Simulation summary

crystal & symmetry & system & theory & remark & result \\
\hline
clean RuAl(110) & - & N atom (in C2H7NSi; bonded to 2 C and Si, and to Al of the surface) of reacted SiH3(NMe2) (split into C2H7NSi (on Al and Ru) and 2 × H (on Ru)), adsorbate coverage of 1.00 per nm² & RPBE ΔSCF on r2SCAN+rVV10 geometries & its lab check passed, but had no case like this; other products may be lower & core-level N 1s binding energy (from the Fermi level, calibrated to one measured line) 398.51 eV \\
AlH$_{2}$(CH$_{3}$) on the Al-terminated (110) surface of Al$_{3}$Ta & - & - & detailed balance with unit sticking on RPBE//rev-vdW-DF2 & the same calculation in rev-vdW-DF2 missed its lab check on binding energies & log10 of the desorption rate constant in s⁻¹ (200 °C) 0.4; log10 of the desorption rate constant in s⁻¹ (300 °C) 3.4; log10 of the desorption rate constant in s⁻¹ (400 °C) 5.5 \\
gas-phase electron-impact dissociative ionization InClBr$_{2}$ + e⁻ → Br⁺ + InClBr + 2e⁻ & - & - & PBE0-D3(BJ)//ωB97X-D3(BJ) & not checked against measurements & thermochemical threshold energy at 0 K 14.87 eV \\
Cl⁻ formation from gaseous MoClBr by electron-induced ion-pair dissociation, leaving MoBr⁺ & - & - & PBE0-D3(BJ)//ωB97X-D3(BJ) & not checked against measurements & thermochemical threshold energy at 0 K 8.43 eV \\
one Pt atom on free-standing monolayer 1H-MoS2 with Nb in place of one Mo & - & - & rev-vdW-DF2 on r2SCAN+rVV10 geometries & not checked against measurements & barrier to pass through the sheet from where it lands 3.96 eV \\
CoSi2 & Fm-3m & interstitial Ir & r2SCAN & not checked against measurements & formation energy relative to that of Ir's most stable site (extreme Co-rich limit, where a native defect costs no energy) 0.81 eV; formation energy relative to that of Ir's most stable site (extreme Si-rich limit, where a native defect costs no energy) 1.75 eV; formation energy relative to that of Ir's most stable site (chemical potentials midway between their two extremes) 1.28 eV \\
amorphous SiO$_{2}$ with 4.1 OH groups/nm² & - & C atom (in C6H16HfN2; bonded to 3 H and N; one of 2 alike) of the adsorbed product of the step O-H* + O-Hf(NEtMe)3* → (O)2Hf(NEtMe)2* + HNEtMe (earlier: Hf(NEtMe)4 binds at O-H and loses NEtMe as HNEtMe), adsorbate coverage of 0.69 per nm² & r2SCAN on r2SCAN+rVV10 geometries & one small patch, and a learned potential made the glass; the surface is metastable, as it has a lower form; the product may have lower forms & Bader charge of C (ground state) 0.39 e; Bader charge of C (with the core hole, counting its charge) -0.75 e; adsorbate's gain of Bader electrons with the core hole (which overstates the charge transfer) 0.09; range of the initial-state C 1s shifts over the like atoms (highest less lowest) 0.17 eV \\
the reaction SiH2Cl2* → SiH2Cl* + Cl* on Sc/Si-terminated ScSi(010) (axes c < a < b) & - & - & rev-vdW-DF2 & this method missed its lab check; it probably has a faster way to split; no saddle was found on the path & energy of the proposed path's top above the adsorbed reactant 0.00 eV; energy of the proposed path's top relative to the gas-phase reactant -2.33 eV \\
bare monoclinic HfO2(-111) & - & F atom (in F5Mo; bonded to Mo; one of 3 alike) of reacted MoF6 (split into F5Mo (on Hf and O) and F (on Hf)), coverage 0.76 per nm² & r2SCAN ΔSCF on r2SCAN+rVV10 geometries & not checked against measurements; other products may be lower; less sure, as electrons probably drifted into a level that the hole pulls down & core-level F 1s binding-energy shift (relative to F bonded to Mo in gaseous MoF6) -2.81 eV; final-state (screening) part of the F 1s shift (relative to F bonded to Mo in gaseous MoF6) -1.53 eV \\
N dangling bond (backed by three Ga) with added H near the interface of SiO2 on the polar faces of GaN & - & N-face GaN(000$\bar{1}$)/SiO$_{2}$, interface no. 2, 1.0 Å on the GaN side & HISS & one site in one model; a lower structure may be missing; not checked against measurements & passivation reaction energy (negative if exothermic) exchanging atoms with H2 molecules (Fermi level at mid-gap of GaN) -2.69 eV \\
Al–Y co-doped polar o-phase ZrO$_{2}$ (Pca2_1) with Al on 3.12% and Y on 3.12% of cation sites, compensated by vacancies on 1.56% of O sites & - & 0 GPa, one Zr$_{30}$AlYO$_{63}$ quasirandom supercell, spatially uniform +P to −P switching, tetragonal pathway & PBEsol & not checked against measurements & switching barrier 24.4 meV per formula unit; energy of the reversed state relative to the start, with the dopants left in place 9.0 meV per formula unit; spontaneous polarization (half the charge switched along c) 47.5 μC/cm² \\
CHCHC on O/Ru(0001) at an O precoverage of 11.8 atoms/nm² & - & 1.02 nm² surface supercell & RPBE//rev-vdW-DF2 & the same calculation in rev-vdW-DF2 missed its lab check on clean surfaces; the layer rearranges into a higher form than its reference, and a lower one may exist & formation energy (against CH4(g) and H2(g)) 5.73 eV; change in adsorption energy from the clean surface (positive if weaker) 2.04 eV \\